DFT results

Calculations on a Zn atom (bonded to 4 O and 1 H; to 4 O without the defect; 1.71 Å from the defect) at interstitial H (charge -1; as H on metal; nearest metals Zn at 1.7 Å, Zn at 1.7 Å, Zn at 2.4 Å, Zn at 2.5 Å and Zn at 3.0 Å) in amorphous InGaZnO4 (cooled at 270 K/ps) with r2SCAN (remark: such values missed their lab check; a learned potential made the glass; usually not the lowest form at this charge; the sign means little, as η is near 1) yield a ⁶⁷Zn quadrupole coupling constant (C_Q) of -20.6 MHz and a η (EFG) of 0.98.